Computed values

MACE-MPA-0 (machine-learned potential) gives NbSn$_2$TeS$_3$Se$_2$ (space group Cm) (remark: doubtful: it includes the strain energy of another functional's geometry) a mixing energy relative to NbSn$_2$S$_4$Se$_2$ and NbSn$_2$Te$_4$Se$_2$ in the C2/m structure of 18.79 meV per atom.
MACE-MPA-0 (machine-learned potential) predicts that NbSn2Te2S2Se2 (space group Cm) (remark: doubtful: it includes the strain energy of another functional's geometry) has a mixing energy relative to NbSn$_2$S$_4$Se$_2$ and NbSn$_2$Te$_4$Se$_2$ in the C2/m structure of -5.869 meV per atom.